DFT results

At the HSE06 level, magnesium at the indium position (Mg(In)) in Al₃InP₄ (space group P4̄3m) (chemically ordered alloy) shows a d_min(Mg–P), q = -1 of 2.49 Å and a displacement of Mg from the lattice site in charge state -1 of 0.00 Å.